First-principles data

freestanding (111)-oriented ZrO₂ thin film 5 cation layers thick, cut from the ferroelectric orthorhombic Pca2_1 phase, polar axis c, with 4 × (O replaced by NH) on each face per 46 Å² cell by r2SCAN+rVV10 (remark: not checked against measurements) -> average bond length d_avg of N coordinated to 4 metal atoms at the surface with positive polarization charge 2.11 angstrom, average Bader charge of N_4c on the P+ surface -1.65 e, avg. NH–cation bond length (CN 3, positive polar face) 2.30 angstrom, average Bader charge qB of NH bridging 3 cations on the positively polarised face -1.25 e, avg. NH₂–cation bond length (CN 2, positive polar face) 2.39 angstrom, average Bader charge qB of NH₂ bridging 2 cations on the positively polarised face -0.69 e